Computed values

compound; space group; system; lab value; method; result
ScAlN2; P4/mmm; -; -; WC+SOC; calculated Eg (direct) 0.647 eV
hexagonal boron nitride (BN); No. 194; started as NiAs type; BN (hexagonal, P63/mmc): band gap = 6.0 eV; GW (G₀W₀@PBE); calculated band-gap energy 1.96 eV